First-principles data

BEEF-vdW run on orthorhombic SnCu2La2 [Immm, no. 71] finished: DOS near EF (about ±0.2 eV) = 0.891 states/eV per atom
HSE06 hybrid DFT run on tetragonal Fe2YGeSi [I4mm, no. 107], +1.5% biaxial strain parallel to (001) (remark: doubtful: it relaxed to a cell whose proportions differ from the given one's by over 8%) finished: DOS near EF (about ±0.2 eV) = 0.239 states/eV per atom, spin polarisation near the Fermi level = -24.64 %, largest local spin magnetic moment μ_spin = 3.083 Bohr magnetons, E(ε) − E(0) = -286.6 meV per atom, average in-plane stress (tensile positive) = 3.721 GPa
N12-SX run on Sc3As2S [Immm] (remark: doubtful: the average over energy may be far from the value at the Fermi level itself, and can even change the other way) finished: DOS near EF (about ±0.2 eV) = 0.220 states/eV per atom
r2SCAN meta-GGA run on tetragonal YLa2MgN [P4/mmm, no. 123] finished: DOS near EF (about ±0.2 eV) = 1.102 states/eV per atom
AM05 run on orthorhombic W6TaTi [Amm2, no. 38] finished: DOS near EF (about ±0.2 eV) = 0.572 states/eV per atom
HSE12s run on tetragonal Ga2CoNb [P4/mmm, no. 123], uniaxially strained by -3% along [100] finished: DOS near EF (about ±0.2 eV) = 0.372 states/eV per atom, spin polarisation near the Fermi level = -39.06 %, largest local spin magnetic moment μ_spin = 1.799 Bohr magnetons
mBEEF run on ZrTiSi [I4/mmm] finished: DOS near EF (about ±0.2 eV) = 0.929 states/eV per atom
optB88-vdW run on trigonal WZrCrN3 [P3m1, no. 156] finished: DOS near EF (about ±0.2 eV) = 0.488 states/eV per atom
AM05 run on Heusler InCu2Gd finished: DOS near EF (about ±0.2 eV) = 0.382 states/eV per atom, average electron speed at the Fermi level = 6.094 10⁵ m/s, spin polarisation near the Fermi level = -20.67 %, largest local spin magnetic moment μ_spin = 6.943 Bohr magnetons
r2SCAN+rVV10 run on tetragonal CuRuSr2Si2 [P-4m2, no. 115] finished: DOS near EF (about ±0.2 eV) = 0.493 states/eV per atom
r2SCAN+SOC run on cubic Co3TiB [Pm-3m, no. 221], lattice parameters set to ZrCo3B values (remark: doubtful) finished: DOS near EF (about ±0.2 eV) = 0.585 states/eV per atom, largest local spin magnetic moment μ_spin = 1.275 Bohr magnetons, maximum absolute site-resolved orbital moment m_orb = 0.044 Bohr magnetons
rev-vdW-DF2 run on rhombohedral Y2B [R-3m, no. 166], lattice parameters set to Y2C values finished: DOS near EF (about ±0.2 eV) = 1.643 states/eV per atom, average electron speed at the Fermi level = 1.982 10⁵ m/s
DFT (PBEsol) run on tetragonal Cu2Sc3 [I4/mmm, no. 139], under an applied pressure of 4 GPa finished: DOS near EF (about ±0.2 eV) = 1.003 states/eV per atom
r2SCAN meta-GGA run on tetragonal Pd2Ta3 [I4/mmm, no. 139], biaxially strained by +2% in the (001) plane, cell otherwise fixed finished: DOS near EF (about ±0.2 eV) = 0.703 states/eV per atom, E(ε) − E(0) = 19.06 meV per atom, average in-plane stress (tensile positive) = 8.723 GPa
HSE06 hybrid DFT run on hexagonal Al7Sb [P-6m2, no. 187] finished: DOS near EF (about ±0.2 eV) = 0.375 states/eV per atom
DFT (PBEsol) run on tetragonal GaYSi2 [P4/mmm, no. 123], lattice parameters set to YGaAl2 values finished: DOS near EF (about ±0.2 eV) = 0.378 states/eV per atom, Drude plasma energy ħω_p averaged over directions = 6.787 eV, ħω_p,ab = 6.960 eV, ħω_p,c = 6.426 eV, (ρλ)_avg over directions = 10.83 10⁻¹⁶ Ω m², ρ0λ within the basal plane = 10.45 10⁻¹⁶ Ω m²
HSEsol+SOC run on tetragonal PtLaMg [P4/nmm, no. 129] finished: DOS near EF (about ±0.2 eV) = 0.516 states/eV per atom
rev-vdW-DF2 run on orthorhombic Nb3TaAsSb3 [Pmm2, no. 25] finished: DOS near EF (about ±0.2 eV) = 0.240 states/eV per atom
HSE06 hybrid DFT run on tetragonal ZnMoNb2 [P4/mmm, no. 123], uniaxially strained by -1.5% along [110] finished: DOS near EF (about ±0.2 eV) = 0.307 states/eV per atom, E(ε) − E(0) = 2.512 meV per atom, stress along the uniaxial loading direction (positive for tension) = -3.426 GPa
r2SCAN meta-GGA run on tetragonal CuAu2Ti [P4mm, no. 99] finished: DOS near EF (about ±0.2 eV) = 0.565 states/eV per atom, average electron speed at the Fermi level = 3.580 10⁵ m/s, spin polarisation near the Fermi level = 25.53 %, largest local spin magnetic moment μ_spin = 0.780 Bohr magnetons, Drude plasma energy ħω_p averaged over directions = 4.131 eV, ħω_p,ab = 4.136 eV
DFT (PBEsol) run on tetragonal CdGeBi2 [I-42d, no. 122] finished: DOS near EF (about ±0.2 eV) = 0.119 states/eV per atom
r2SCAN+rVV10 run on tetragonal CuPdZr2 [P4/mmm, no. 123] finished: DOS near EF (about ±0.2 eV) = 1.032 states/eV per atom, average electron speed at the Fermi level = 3.293 10⁵ m/s
r2SCAN meta-GGA run on trigonal Zr2Ta3CN4 [P3m1, no. 156] finished: DOS near EF (about ±0.2 eV) = 0.515 states/eV per atom
DFT-LDA run on rhombohedral GaAuO2 [R-3m, no. 166] finished: DOS near EF (about ±0.2 eV) = 0.085 states/eV per atom
DFT (PBEsol) run on tetragonal InCuZrHf [I4/mmm, no. 139], under an applied pressure of 15 GPa finished: DOS near EF (about ±0.2 eV) = 0.547 states/eV per atom
MS-B86bl run on tetragonal Ni2CaAs2 [I4/mmm, no. 139], lattice parameters set to CaRu2As2 values finished: DOS near EF (about ±0.2 eV) = 0.549 states/eV per atom
optB86b-vdW run on orthorhombic PtFe3B2 [Fmm2, no. 42], lattice parameters set to Fe3NiB2 values finished: DOS near EF (about ±0.2 eV) = 0.724 states/eV per atom, spin polarisation near the Fermi level = -26.83 %, largest local spin magnetic moment μ_spin = 1.913 Bohr magnetons
DFT-LDA run on orthorhombic MgZr4Sc [Cmmm, no. 65] finished: DOS near EF (about ±0.2 eV) = 1.277 states/eV per atom
rVV10 run on trigonal TaHf2Se3Te3 [P3m1, no. 156] finished: DOS near EF (about ±0.2 eV) = 0.437 states/eV per atom, GH = 21.18 GPa, E_Hill = 52.42 GPa, elastic tensor component C11 = 87.19 GPa, elastic tensor component C12 = 19.15 GPa, elastic tensor component C13 = 14.05 GPa
optPBE-vdW run on monoclinic Zn4Ag [C2/m, no. 12] finished: DOS near EF (about ±0.2 eV) = 0.287 states/eV per atom
r2SCAN meta-GGA run on tetragonal La2Mg3Ca [P4/mmm, no. 123] finished: DOS near EF (about ±0.2 eV) = 0.844 states/eV per atom, Drude plasma energy ħω_p averaged over directions = 2.683 eV, ħω_p,ab = 2.648 eV, ħω_p,c = 2.749 eV, (ρλ)_avg over directions = 25.98 10⁻¹⁶ Ω m², ρ0λ within the basal plane = 25.92 10⁻¹⁶ Ω m²
WC run on BaSr [P-3m1] finished: DOS near EF (about ±0.2 eV) = 1.490 states/eV per atom, average electron speed at the Fermi level = 1.950 10⁵ m/s